r2SCAN gives tetragonal Ca-Ti-V-Ir compound CaTiVIr<sub>2</sub> (I-4m2) a number of electrons in occupied 3d states per Ti atom of 2.9, a mean energy of the filled titanium 3d states measured from the Fermi level of -2.42 eV, a number of electrons in occupied 3d states per V atom of 3.9, a mean energy of the filled vanadium 3d states measured from the Fermi level of -2.06 eV, a number of electrons in occupied 5d states per Ir atom of 8.1 and a mean energy of the filled iridium 5d states measured from the Fermi level of -3.37 eV.
r2SCAN gives Sc5Hf3N8 (R-3m) a number of electrons in occupied 3d states per Sc atom of 1.5, a mean energy of the filled scandium 3d states measured from the Fermi level of -4.14 eV, a number of electrons in occupied 5d states per Hf atom of 2.2, a mean energy of the filled hafnium 5d states measured from the Fermi level of -4.83 eV, a number of electrons in occupied 2p states per N atom of 4.2 and a mean energy of the filled nitrogen 2p states measured from the Fermi level of -4.77 eV.
r2SCAN gives SrPdAs (P63/mmc) a number of electrons in occupied 4d states per Pd atom of 9.4, a mean energy of the filled palladium 4d states measured from the Fermi level of -2.76 eV, a number of electrons in occupied 4s states per As atom of 1.7, a mean energy of the filled arsenic 4s states measured from the Fermi level of -10.70 eV, a number of electrons in occupied 4p states per As atom of 4.2 and a mean energy of the filled arsenic 4p states measured from the Fermi level of -2.42 eV.
r2SCAN predicts that rhombohedral silver magnesium fluoride Ag<sub>6</sub>MgF<sub>8</sub> (R-3) has a number of electrons in occupied 4d states per Ag atom of 9.9, an Ag 4d-band center vs. VBM (occupied states) of -1.13 eV, a number of electrons in occupied 2p states per F atom of 5.7 and a F 2p-band center vs. VBM (occupied states) of -3.48 eV.